Computed values

ordered Hf0.5Ti1.5Sb in I4mm / r2SCAN meta-GGA / mean Bader basin volume (Hf): 17.1 Å³ / mean Bader basin volume (Ti): 13.4 Å³ / mean Bader basin volume (Sb): 29.9 Å³
MnNiRhSn in F-43m / r2SCAN meta-GGA / mean Bader basin volume (Mn): 11.1 Å³ / mean Bader basin volume (Ni): 13.2 Å³ / mean Bader basin volume (Rh): 18.0 Å³ / mean Bader basin volume (Sn): 16.3 Å³
ScHf3N in Pmn21 / r2SCAN meta-GGA / mean Bader basin volume (Sc): 12.5 Å³ / mean Bader basin volume (Hf): 22.9 Å³ / mean Bader basin volume (N): 12.1 Å³
La2SiBC in P21/m / r2SCAN meta-GGA / mean Bader basin volume (La): 22.5 Å³ / mean Bader basin volume (Si): 26.3 Å³ / mean Bader basin volume (B): 10.9 Å³ / mean Bader basin volume (C): 17.2 Å³
C11H12Cl3N2O2PS in P-1 / r2SCAN+rVV10 / mean Bader basin volume (C): 10.2 Å³ / mean Bader basin volume (H): 5.9 Å³ / mean Bader basin volume (P): 4.4 Å³ / mean Bader basin volume (O): 18.3 Å³ / mean Bader basin volume (N): 13.6 Å³ / mean Bader basin volume (S): 26.5 Å³
KScGe2O6 in C2/c / r2SCAN meta-GGA / mean Bader basin volume (K): 17.0 Å³ / mean Bader basin volume (Sc): 8.5 Å³ / mean Bader basin volume (Ge): 7.8 Å³ / mean Bader basin volume (O): 15.1 Å³
FeCoRuAl in F-43m / r2SCAN meta-GGA / mean Bader basin volume (Fe): 10.5 Å³ / mean Bader basin volume (Co): 13.6 Å³ / mean Bader basin volume (Ru): 20.1 Å³ / mean Bader basin volume (Al): 5.5 Å³
Ru5Pt in P-62m / r2SCAN meta-GGA / mean Bader basin volume (Ru): 13.4 Å³ / mean Bader basin volume (Pt): 15.7 Å³